| compound | symmetry | case | method | remark | electron band mass [mₑ] |
|---|---|---|---|---|---|
| ordered InSe0.5S0.5 | No. 164 | ε_biax = +1% in the (0001) plane, all other strains zero | PBEsol+D3(BJ) | - | 0.08 |
| CdSSe4 | No. 31 | - | PBEsol | - | 0.41 |
| ordered In0.5Al0.5P | No. 160 | - | r2SCAN | - | 0.38 |
| InAl5P2As4 | No. 25 | (010) biaxial strain, ε = -1.2% | PBEsol | - | 0.30 |
| HfSe3 (hafnium triselenide) | - | freestanding sheet, fixed HfTe3 cell | PBEsol | - | 0.41 |
| KLaTi2O6 | Amm2 | -1% uniaxial strain along [100] | PBEsol | doubtful | 0.65 |
| CdSnO2 | No. 11 | - | r2SCAN | - | 0.42 |
| ordered Hf0.5Ti0.5O2 | No. 7 | - | PBE | doubtful: the k-points may have missed a band edge, or a crossing of bands | 2.08 |
| Cu2InGaO4 | P-3m1 | -1% uniaxial strain along [0001] | PBE | - | 0.47 |
| WTe2 (tungsten ditelluride) | - | freestanding sheet, uniaxial strain of +3% parallel to the shortest primitive vector | PBE | - | 0.29 |
| ordered AlP0.5As0.5 | No. 156 | +3% [0001] uniaxial strain | PBE | - | 0.32 |
| BiNbO4 (bismuth niobate) | No. 52 | - | PBEsol | - | 0.97 |